Simulation summary

- Mg₃Cd₃S₅Se (space group P3m1), on the lattice of Mg3Zn3S5Se: revPBE orientationally averaged effective hole mass (harmonic average) 0.479 m_e
- Sn₃GeSi₂N₈ (space group Pm), -1.6% biaxial strain in the (010) plane: PBE+D3(BJ) (remark: doubtful) orientationally averaged effective hole mass (harmonic average) 2.139 m_e
- HfZrO₄ (hafnium zirconate) (space group Pmmn), -3% biaxial strain in the (001) plane, other dimensions held: PBEsol orientationally averaged effective hole mass (harmonic average) 1.031 m_e, energy relative to the unstrained structure 42.10 meV per atom, mean in-plane stress (negative in compression) -21.34 GPa
- BiSb₃Se₆, sheet: GLLB-SC (remark: doubtful) orientationally averaged effective hole mass (harmonic average) 1.056 m_e
- MgCd₂ZnSe₄ (space group R3m): r2SCAN orientationally averaged effective hole mass (harmonic average) 0.324 m_e
- CoAlO₃ (space group R3̄), at 6 GPa: MS2 (remark: doubtful) orientationally averaged effective hole mass (harmonic average) 3.781 m_e
- NaSc₂LiO₄ (space group C2/m): PBE (remark: doubtful) orientationally averaged effective hole mass (harmonic average) 1.037 m_e
- MgHg₂PbS₄ (space group P3m1): PBEsol orientationally averaged effective hole mass (harmonic average) 0.242 m_e
- Na₂CO₃ (soda ash) (space group C2/m), -1.5% biaxial strain in the (001) plane: PBEsol+D3(BJ) (remark: doubtful) orientationally averaged effective hole mass (harmonic average) 2.664 m_e
- BNbO4 (space group Cmmm): PBE orientationally averaged effective hole mass (harmonic average) 0.539 m_e
- h-boron nitride: r2SCAN+rVV10 (remark: doubtful) orientationally averaged effective hole mass (harmonic average) 1.008 m_e
- GaInO3 (space group R3m): r2SCAN orientationally averaged effective hole mass (harmonic average) 2.285 m_e
- BeMg₃Hg₃S₇ (space group R3m), +0.5% biaxial strain in the (0001) plane: LDA orientationally averaged effective hole mass (harmonic average) 0.305 m_e, energy relative to the unstrained structure 0.287 meV per atom, mean in-plane stress (negative in compression) 0.458 GPa
- Ag₄WO₄ (space group I4/mmm): LDA (remark: doubtful) orientationally averaged effective hole mass (harmonic average) 0.287 m_e
- SnSi₃O₈ (space group C2): PBE orientationally averaged effective hole mass (harmonic average) 3.766 m_e
- double perovskite barium yttrium niobate, +2% biaxial strain in the (111) plane: LAK (remark: doubtful: the result may have an error that comes from the set-up or the analysis) orientationally averaged effective hole mass (harmonic average) 1.570 m_e
- Cu2AlGaO4 (space group Imm2): r2SCAN (remark: doubtful) orientationally averaged effective hole mass (harmonic average) 4.181 m_e
- BaPb3S2Se2 (space group R-3m): WC (remark: doubtful) orientationally averaged effective hole mass (harmonic average) 0.324 m_e
- HfSi₂C₃ (space group P6₃mc): GLLB-SC orientationally averaged effective hole mass (harmonic average) 0.551 m_e
- Hf₂TiGeO₈ (space group P2), +1.5% uniaxial strain along [001], other dimensions held: r2SCAN (remark: doubtful) orientationally averaged effective hole mass (harmonic average) 2.903 m_e
- Ga₃AlAs₄ (space group Pmm2): MS2 orientationally averaged effective hole mass (harmonic average) 0.164 m_e
- WMo3S8 (space group Pmm2), -0.75% biaxial strain in the (010) plane: rev-vdW-DF2 orientationally averaged effective hole mass (harmonic average) 0.796 m_e, energy relative to the unstrained structure 1.951 meV per atom, mean in-plane stress (negative in compression) -2.151 GPa
- Hf2SiN4 (space group I-42d), on the lattice of Ge2SiN4: PBE (remark: doubtful) orientationally averaged effective hole mass (harmonic average) 2.047 m_e
- Cd₃S₂Se (space group Cm), -0.75% biaxial strain in the (100) plane: TPSS orientationally averaged effective hole mass (harmonic average) 0.328 m_e